crystal & space group & system & method & remark & result \\
\hline
MgTiZn6 & P4/mmm & neutral magnesium-on-titanium antisite defect (Mg_Ti), 32-atom cell, from the pure elements & HSE06 & doubtful: it includes the strain energy of another functional's geometry & ΔEf 0.45 eV \\
Cu11Sb3 & Pm & - & r²SCAN+SOC & - & density of states N(E) averaged over approximately EF ± 0.4 eV 0.229 states/eV per atom \\
Ni5Sn & R32 & Zn substituting for Ni (next to 9 Ni and 3 Sn), 1 in 20 & PBEsol & - & lattice constant a 4.444 Å; length of lattice vector c 12.51 Å; ⟨d⟩ from the doped site to its 12 NNs 2.574 Å; ΔV_atom/V_atom 1.080 % \\
W2Ir5Pt & Amm2 & neutral tungsten vacancy (V_W) (site 2 of 2), 32-atom cell, from the pure elements & MACE-MPA-0 (machine-learned potential) & - & ΔEf 2.64 eV \\
Cs2Hg2Br2I3Cl & Pm & - & PBEsol & - & me* 0.56 m_0 \\
CsK4H5 (110) & C2/m & 11.5 Å film & HSE06 & - & CBM depth below vacuum 0.86 eV \\
SrCa5O6 & C2/m & - & HSE06 & - & shortest interatomic distance 2.357 Å \\
Sc3Co2In4 & P-6 & Fe substituting for Co (6-fold site), 1 in 6 & rVV10 & - & density of states N(E) averaged over approximately EF ± 0.4 eV 0.669 states/eV per atom; spin polarisation near the Fermi level -16.70 %; net μ_spin per cell 2.009 Bohr magnetons; highest spin moment of any atom 2.032 Bohr magnetons \\